Calculated properties

formula  case  functional  remark  result
hydroxylated m-ZrO2(-111) (4.5 bridging OH/nm²) after adsorption of 4.5 HF/nm²  reaction HF(g) → HF(surface, split or whole), 1.33 nm² surface cell  RPBE//r2SCAN+rVV10  not checked against measurements; a rebuilt layer, which a real surface needn't reach  mean reaction energy (from zero up to this coverage) -1.22 eV; mean reaction energy (from 3.0 per nm² up to this coverage) -1.17 eV
amorphous Ga-Zn oxide (Ga:Zn = 2:1)  O atom (neighbours Ga at 1.85 Å (which has 4 O), Ga at 1.86 Å (4 O), Ga at 1.93 Å (3 O); 3.13 Å from the defect) at an O vacancy (charge 0; the missing O was bonded to 3 Ga; nearest metals Ga at 1.4 Å, Ga at 1.6 Å, Ga at 2.3 Å, Ga at 3.4 Å and Zn at 3.4 Å)  r2SCAN ΔSCF  not checked against measurements; a learned potential made the glass  core-level O 1s binding-energy shift (relative to its element's mean in the defect-free film) 0.27 eV
[VF3(H2O)3] in water  octahedral triplet, two unpaired electrons  B3LYP-D4/C-PCM with no outer waters  -  O-H bond length of the most positive H 0.972 Å; zero-point energy 207.8 kJ/mol; coordination number of V 6
gaseous Nb(NtBu)(NEt2)  name: (tert-butylimido)(diethylamido)niobium  B2GP-PLYP-D3(BJ)//ωB97X-D3(BJ)  the singlet is spin-contaminated, so the true gap may differ much; a ground state's spin is unsure  electronic energy of the singlet relative to the triplet 0.04 eV
elemental ruthenium (Ru)  substitutional Be  PBEsol  this method missed its lab check  lowest principal value of the elastic dipole (positive if it expands the crystal) -6.6 eV; middle principal value of the elastic dipole (positive if it expands the crystal) -6.6 eV; highest principal value of the elastic dipole (positive if it expands the crystal) -5.5 eV
polar orthorhombic (Pca21) Hf0.5Zr0.5O2 with Ti on 6.25% of the cation sites  (111) film at +1% biaxial strain, one quasi-random Hf15Zr15Ti2O64 cell, uniform polarization reversal with the polar and spacer layers swapping roles  PBEsol  the same calculation in r2SCAN+rVV10 missed its lab check; another path to the same state is lower; real films switch at far lower fields  intrinsic coercive field from the path's steepest slope (forward) 11.6 MV/cm; intrinsic coercive field from the path's steepest slope (backward) 11.7 MV/cm
gas-phase reaction B(nBu)Cl2 → BCl2 + nBu  -  CCSD(T)//PBE0-D3(BJ)  not checked against measurements  bond dissociation enthalpy at 298 K 429.3 kJ/mol
aqueous cleavage of the Si-Si bond of Si(SiH3)(PH2)(OH)-SiH3 (a cluster model of silicon with phosphorus) by F⁻  3 additional explicit water molecules, 1 M etchant, associative mechanism  ωB97M-V/SMD//B3LYP-D4  this method missed its lab check  electronic energy of the product complex relative to the separated reactants -124.0 kJ/mol